| Compound | Symmetry | Case | Method | Result |
|---|---|---|---|---|
| Sc3As2 | R-3m, rhombohedral | - | DFT (r2SCAN) | near-Fermi-level density of states (DOS, window half-width ≈ 0.2 eV) 0.798 states/eV per atom |
| Hg2CdSeTe2 | Imm2 | at 3 GPa | DFT-PBEsol | V/N 31 Å^3/atom |